Computed values

hexagonal Sc₂Fe₃Si in P6₃/mmc, (10-10) facet by DFT-r2SCAN => surface energy per unit area 2.04 J m⁻²
Mg7NiO8 in P4/mmm, (100) surface by r²SCAN+U => surface energy per unit area 1.10 J m⁻²
rhombohedral InSnBr₃ in R3c, (02-21) facet by r²SCAN+rVV10 (remark: perhaps lowered by a distortion) => surface energy per unit area 0.18 J m⁻²
monoclinic YMoN₃ in C2/c, (110) facet by DFT-r2SCAN => surface energy per unit area 1.16 J m⁻²
Cu2Al in P63/mmc, (0001) surface by DFT-r2SCAN (remark: perhaps lowered by a distortion) => surface energy per unit area 1.56 J m⁻²
orthorhombic Ti₃Ta₂B₆ in Cmmm, (101) facet by DFT-r2SCAN => surface energy per unit area 3.31 J m⁻²
monoclinic Tl₃S₂ in P2₁, (101) facet by r²SCAN+rVV10 => surface energy per unit area 0.26 J m⁻²
LaMg8Al4 in I4/mmm, (310) surface by DFT-r2SCAN => surface energy per unit area 0.90 J m⁻²
rhombohedral Mn₂FeCr₃O₈ in R-3m, (01-15) facet by r²SCAN+U (remark: may be polar) => surface energy per unit area 1.69 J m⁻²
G-phase Ti₆Co₇Al₁₆, (100) facet by DFT-r2SCAN => surface energy per unit area 2.19 J m⁻²
ScZr2N3 in Immm, (105) surface by DFT-r2SCAN => surface energy per unit area 1.97 J m⁻²
triclinic TeSe₃O in P1, (01-1) facet by r²SCAN+rVV10 (remark: may be polar) => surface energy per unit area 0.31 J m⁻²